Calculated properties

Ta2N [P-3m1], free-standing 1.17 nm thick (01-11) film, 15 atomic layers, both faces Ta-terminated and cut 0.18 Å above the next N layer, 300 K, current along [2-1-10], by projection on atomic spheres by r²SCAN -> ballistic conductance projected onto layer 7 from the top (Ta), normalised to the total 8.7 %, ballistic conductance projected onto layer 8 from the top (N), normalised to the total 1.3 %
iridium (Ir) [Fm-3m, No. 225], substrate-free layer, 1.33 nm thick, parallel to the (111) plane, 6-layer slab at 300 K, current in the [10-1] direction, from site projections within atomic spheres by r²SCAN -> fraction of the ballistic conductance carried by layer 4 from the top 14.2 %, fraction of the ballistic conductance carried by layer 5 from the top 16.4 %, fraction of the ballistic conductance carried by layer 6 from the top 19.5 %
triniobium aluminide (Nb3Al) [Pm-3n, No. 223], substrate-free layer, 1.5 nm thick, parallel to the (100) plane, 11-atomic-layer film at 300 K, mixed Al–Nb termination at each surface, current flow along the less conducting <100> direction in the film plane, from atomic-sphere projection weights by r²SCAN (remark: magnetic here, unlike the bulk, perhaps spuriously; functionals differ widely on its moments) -> G_layer/G_total (ballistic, layer 1 from the top, Al/Nb) 10.4 %, ballistic conductance projected onto layer 2 from the top (Nb), normalised to the total 5.3 %, G_layer/G_total (ballistic, layer 3 from the top, Al/Nb) 10.4 %, ballistic conductance projected onto layer 4 from the top (Nb), normalised to the total 6.9 %, G_layer/G_total (ballistic, layer 5 from the top, Al/Nb) 13.2 %, ballistic conductance projected onto layer 6 from the top (Nb), normalised to the total 7.3 %